Computed values

We ran mTASK on a (010) surface slab of InPt5 (approximately 12 Å thick) and found that its electron work function is 5.17 eV. When the (0001) facet of Mo3Ta2 (R-3m) (film 4.6 angstroms in thickness) is calculated with DFT-HSE06, the electron work function is 3.50 eV. We ran DFT-r2SCAN on a (10-10) surface slab of Ga3MnCa3Ge2 (approximately 12 Å thick, indexed in the ordered unit cell, with Sr on the outermost Ca sites) and found that its electron work function is 2.31 eV. When a (10-10) film of MgNi2In (about 11 Å thick (on the ordered crystal's own axes), with Tl for the outermost In) is calculated with DFT (LDA), the electron work function is 4.70 eV. When the (100) facet of Al5NiPtBa (Imm2) (film 4.1 angstroms in thickness) is calculated with DFT-r2SCAN, the electron work function is 3.08 eV. When the (11-20) facet of In2AgNi2 (P3m1) (film 6.4 angstroms in thickness) is calculated with DFT-PBEsol, the electron work function is 4.51 eV. We ran DFT-HSE06 on the (10-10) facet of Hf2AsP (R-3m) (film 6.4 angstroms in thickness) and found that its electron work function is 4.29 eV. When the (001) facet of FeSi-type AlPt (film 7.3 angstroms in thickness) is calculated with vdW-DF2, the electron work function is 4.52 eV. We ran HISS on the (100) facet of AuV5 (Cmmm) (film 8.7 angstroms in thickness) and found that its electron work function is 4.58 eV. When the (100) facet of Ba3Ge4 (Immm) (film 10.6 angstroms in thickness) is calculated with HISS, the electron work function is 2.55 eV. We ran HSEsol on the (010) facet of RuTi3 (Immm) (film 4.4 angstroms in thickness) and found that its electron work function is 4.31 eV. When the (10-11) facet of MoTa6 (R-3) (film 8.2 angstroms in thickness) is calculated with DFT-HSE06, the electron work function is 3.87 eV. We ran DFT-PBEsol on the (110) facet of Heusler GaNi2Zr (film 6.4 angstroms in thickness) and found that its electron work function is 3.90 eV. We ran DFT-PBEsol on the (11-20) facet of Ni3Pt2Co2 (R3m) (film 6.5 angstroms in thickness) and found that its electron work function is 4.81 eV. When the (100) surface of LaPt3Sb (I4mm) (10.4 Å film) is calculated with DFT-r2SCAN, the electron work function is 3.76 eV. When the (100) facet of Ti2HfC (Cmmm) (film 4.6 angstroms in thickness) is calculated with r2SCAN+SOC, the electron work function is 3.99 eV. We ran DFT-PBEsol on the (110) facet of AlZnIr2 (Fm-3m) (film 8.5 angstroms in thickness) and found that its electron work function is 5.07 eV. When the (0001) facet of In4Rh3 (R-3m) (film 21.7 angstroms in thickness) is calculated with DFT-HSE06, the electron work function is 4.24 eV. When the (001) facet of Pt2Rh2Ti3 (C2/m) (film 6.3 angstroms in thickness) is calculated with DFT-HSE06, the electron work function is 4.45 eV. We ran DFT (LDA) on the (100) facet of Cu7Ni3 (C2/m) (film 12.4 angstroms in thickness) and found that its electron work function is 4.47 eV. When the (11-20) surface of VWTaC3 (P3m1) (4.6 Å film) is calculated with rev-vdW-DF2, the electron work function is 4.78 eV. We ran DFT-PBEsol on the (100) facet of MnPdLaGe2 (I-4m2) (film 8.5 angstroms in thickness) and found that its electron work function is 3.87 eV. When the (010) facet of Al5Ru6Ti (Cmmm) (film 19.0 angstroms in thickness) is calculated with DFT-HSE06, the electron work function is 4.75 eV. We ran HSE12 on the (110) surface of Hf2Pt2GaBi (I-42d) (6.7 Å film) (remark: doubtful) and found that its electron work function is 4.16 eV. When the (100) facet of Ga3PtBa (I4mm) (film 8.9 angstroms in thickness) is calculated with optB88-vdW, the electron work function is 3.70 eV. We ran HSE12s on the (100) facet of Au2GdSi2 (I4/mmm) (film 4.2 angstroms in thickness) and found that its electron work function is 4.29 eV. We ran DFT-r2SCAN on the (110) facet of RhMnTiHf (P4mm) (film 6.5 angstroms in thickness) (remark: doubtful) and found that its electron work function is 4.14 eV. When a (11-20) surface slab of CoRuNb (approx. thickness 8 Å, Cu instead of the outermost Co) is calculated with rev-vdW-DF2, the electron work function is 5.10 eV. When the (110) facet of SnRhZrLi (F-43m) (film 9.0 angstroms in thickness) is calculated with DFT (LDA), the electron work function is 3.34 eV. When a (10-10) film of YbZnPb (about 8 Å thick, with Li for the outermost Zn) is calculated with DFT-r2SCAN, the electron work function is 3.72 eV. As measured, Mo2C (phase not stated) has a work function of 4.74 eV. We ran N12 on the (110) facet of dimolybdenum carbide (Mo2C) (Pnnm) (film 10.4 angstroms in thickness) and found that its electron work function is 3.57 eV. We ran PBEsol+SOC on the (100) surface of TaMnPt2 (I4/mmm) (3.9 Å film) and found that its electron work function is 4.80 eV.